ZrMnGe in P4/nmm / DFT-r2SCAN / mean formation energy of a set of vacancies 2.22 eV
GdAl₂₃GeSi₅O₄₈ in Pm, (201̄) facet / DFT-r2SCAN / surface energy γ 1.31 J/m2
PdAu₆Tl in I4/mmm / DFT-r2SCAN / ρ 17.26 g/cm³ / signed distance to the hull of all other phases (positive above) 29 meV/atom / cohesion energy 3.37 eV per atom / N(E_F) 0.28 per eV per atom
LaMoB₄ in Cmmm, (110) facet / r2SCAN+rVV10 / surface energy γ 2.31 J/m2
SnSb₂Te₄ in R3̄m / optB86b-vdW / computed E_g (freestanding monolayer) 0.63 eV
Li2SrO2 in P-3m1, (01-11) surface / HSE06, as a correction to r2SCAN / HSE06 E_vac − E_VBM at the most stable surface 4.62 eV / depth of the HSE06 conduction band minimum below the vacuum level -1.18 eV
Ca3Sc4O9 in Amm2 / DFT-r2SCAN / ρ 3.80 g/cm³ / signed distance to the hull of all other phases (positive above) 30 meV/atom / cohesion energy 6.60 eV per atom
Fe₆PtInN in I4̄m2 / DFT-r2SCAN (remark: the magnetic order is undecided) / max. atomic moment 2.73 μB / μ_0M_s 0.00 T / absolute spin polarisation at the Fermi level 0.00 % / energy of the lowest non-ferromagnetic order relative to the ferromagnetic state -2.1 meV per magnetic atom
ordered Hg₀.₂₅Cd₀.₇₅Te in Amm2 / G0W0@r2SCAN (with r2SCAN's spin-orbit coupling added) / computed G0W0+SOC direct band gap 1.06 eV / computed G₀W₀+SOC gap difference E_g(direct) − E_g(fundamental) 0.00 eV
RbCu(OH)₄ in C2/m, scheme: MBD-FI, parts: layers / HSE06 without dispersion (on r2SCAN+rVV10's structures) / exfoliation energy E_exf at the HSE06 level with no vdW term 22.6 meV/Å²
Ba3Ta6Si4O26 in P-62m / DFT-r2SCAN / self-trapping energy for holes 1.02 eV / energy of the self-trapped hole level above the valence band maximum 2.48 eV
Li₂Mg₃Ge₂Se₈ in P4̄ / derived from HSE06, and from the study of doping limits (r2SCAN, against HSE06's band edges) / Fermi energy range ΔE_F between the two doping limits 0.50 eV
ZrRhAs in Pnma, (112) facet / DFT-r2SCAN / surface energy γ 1.72 J/m2
ordered SrTe₀.₅S₀.₅ in R3̄m / r2SCANh / computed E_g 2.58 eV
Y2Al25N27 in P3m1 / DFT-r2SCAN / formation energy -1.59 eV per atom
ordered Rb₀.₅Li₀.₅CaI₃ in P1̄ / r2SCAN+rVV10 / volume per atom 41.7 Å^3/atom
B2 VMn, no spin / DFT-r2SCAN / K_0 261 GPa
Pb₂AcBr₂F₅ in P6₃/mmc / r2SCAN+rVV10 / G-modulus 15 GPa / Young's modulus of elasticity 39 GPa
Ca₄Bi₂Al₈Te₁₃ in I4̄, Br_Te center / the study of a defect in HSE06 (with r2SCAN+rVV10's lattice and size correction) / E_C − E_D for Br (HSE06) 0.69 eV / E_A − E_VBM of the defect (HSE06) 1.39 eV / ionisation energy of the defect's deepest level with respect to the nearer band edge (HSE06) 0.69 eV
TlInCl₂ in Fm3̄m / r2SCAN+rVV10 / formation energy -1.08 eV per atom
NaGaH3 in P21/c, neutral Ga vacancy / DFT-r2SCAN / change in total cell magnetization due to one vacancy 1 μB
HfTaB₂C in R3m / a learned potential, on a structure that the potential relaxed and DFT didn't / volume of the MLFF-optimized structure without DFT optimization 10.35 Å^3/atom / ΔE_f with both energy and relaxation from an ML potential instead of DFT -0.903 eV per atom / machine-learned force field energy above the hull of competing phases (MLFF-optimised geometry, not optimised by DFT) 37 meV/atom
Na14Li in I4/m, (310) surface / DFT-r2SCAN / work function φ 2.67 eV
Li₂Nb₃O₆H in P6̄m2 / DFT-r2SCAN / formation energy -2.42 eV per atom